DFT results

gas-phase reaction Ru(cyclo[CHCHCHCHN])(EtCp) + Si(NH2)4 → Ru(cyclo[CHCHCHCHN])(NH2) + Si(NH2)3(cyclo[C(CH2CH3)CHCHCHCH]), second reactant: a molecular model of an amino group; surface modeled: silicon nitride / PBE0-D3(BJ)//ωB97X-D3(BJ) (remark: not checked against measurements) / TS enthalpy at 298 K relative to separated reactants (singlet pathway, step 1 of 2) 259.4 kJ mol⁻¹
Sb_5 on clean rutile TiO2(110), lowest form found, unreacted with the surface / r²SCAN+rVV10 (remark: this method missed its lab check; depends on the slab's thickness) / binding energy per atom relative to isolated adatoms (positive = bound) 1.19 eV / E_detach (one atom to an isolated adatom) 1.30 eV / average binding energy per atom of the supported cluster, free-atom reference (positive = bound) 2.50 eV / splitting energy into 3-atom + 2-atom adsorbed clusters 1.35 eV
reaction Hf(CH3O)(MeCp)2N* → Hf(CH3O)(MeCp)2* + N* on Hf/N-terminated HfN(100) / rev-vdW-DF2 (remark: this method missed its lab check) / activation energy (Ea) relative to the adsorbed reactant state 2.78 eV
amorphous In-Ga-Zn-O (In:Ga:Zn = 2:3:1), In atom (bonded to 5 O; 2.60 Å from the defect) at an O vacancy with one H 2.5 Å away (charge -1; as H on metal; the missing O was bonded to 2 In, 1 Ga and 1 Zn; the metals nearest to the vacant site are In at 1.6 Å, Ga at 1.7 Å, Zn at 2.3 Å, In at 2.6 Å and In at 3.5 Å) / HSE06 on r²SCAN geometries (remark: such values missed their lab check, which had only other elements; a learned potential made the glass; metals trap two of the electrons, and in HSE06 such forms are almost never as stable as charge +1) / ¹¹⁵In C_Q -220 MHz
MoCl4 on Si-terminated Mo3Si(110) with 3.7 preadsorbed N(CH3)2 per nm², 1.35 nm² cell / r²SCAN+rVV10//rev-vdW-DF2 (remark: the same calculation in rev-vdW-DF2 missed its lab check on clean surfaces; the layer rearranges into a higher form than its reference, and a lower one may exist; the search may have missed a lower arrangement of the layer) / adsorption energy E_ads (negative = bound) -2.86 eV
clean (111)-oriented Cu2O surface, C atom (bonded to O and 2 C, and to O of the surface) of intact adsorbed hexafluoroacetylacetone (enol), coverage 0.81 per nm² / r²SCAN ΔSCF on r²SCAN+rVV10 geometries (remark: not checked against measurements; another termination may be more stable; the surface is metastable, as it has a lower form; includes a rearrangement of the slab; at best metastable, as a reacted form is lower) / initial-state part of the C 1s shift (relative to C bonded to O and 2 C in gaseous Hhfac, 1.23, 1.43 and 1.54 Å from its heavy neighbours) 0.73 eV
Si0.5Ge0.5(100)-2×1 passivated with one chlorine atom per dimer atom, one impact of a neutral 35 eV Ar atom, incident along the normal, aimed at a point 0.1 Å from the highest Si atom, on a line that passes 0.64 Å from Cl 1.9 Å above the top and 0.10 Å from Si at the top, slab at 0 K, at the moment of the greatest force on the projectile / r²SCAN (remark: not checked against measurements; one trajectory, not a mean) / E_pot − E_pot(slab at rest, projectile at ∞) 15.54 eV
WSi2 (I4/mmm), free-standing 2.04 nm diameter [100] nanowire, 78 atoms per repeat, as W26Si52 / RPBE on rescaled r²SCAN geometries (remark: functionals differ widely on its moments; its moments gain little, and may vanish with more k-points) / DOS at EF 0.466 states/(eV atom)
bare β-Si3N4(10-10), C atom (in C5H7O2; bonded to H and 2 C) of reacted acetylacetone (enol) (split into C5H7O2 (on Si) and H (on N)), coverage 0.76 per nm² / HSE06 ΔSCF on r²SCAN+rVV10 geometries (remark: not checked against measurements; other products may be lower; less sure, as electrons probably drifted into a level that the hole pulls down) / C 1s XPS chemical shift vs. C bonded to H and 2 C in the free acetylacetone (Hacac) molecule 0.87 eV
β-Ga2O3 (C2/m), Al on Ga's site next to Ti on Ga's site, charge 0, spin 1/2, on the Ga site with 6 O at a mean 2.00 Å and the Ga site with 6 O at a mean 2.00 Å, about C1 symmetry, nucleus: Ti with 6 O at 1.96 to 2.15 Å, part of the defect and with the most spin / r²SCAN on HSE06 geometries (remark: not checked against measurements) / CQ(⁴⁷Ti) 30.7 MHz
baddeleyite-type HfO2, S–S defect pair (S_O–S_O), in its lowest form at each charge / r²SCAN (remark: not checked against measurements) / Ω_rel for q = -1 with EF at the valence-band maximum 11.3 Å^3 / trace of the relaxation volume tensor for q = -1, EF at the CBM 10.4 Å^3
HfO2:(Al,W) in the polar Pca2₁ phase, on 12.5% and 6.25% of cation sites respectively, stress-free, one quasi-random Hf26Al4W2O64 cell, lowest unconstrained path found for polarization reversal in 32 formula units / HSE06 on r²SCAN+rVV10 geometries / calculated band gap (at the transition state) 3.68 eV